Simulation summary

When SrZn2Cl2F4 (Cm) is calculated with r2SCAN+D4 (remark: doubtful: the cell and its end members may not have kept one structure), the energy of mixing ΔE_mix (reference states: SrZn2F6 and SrZn2Cl6, both in space group C2/m) is 19.27 meV atom⁻¹.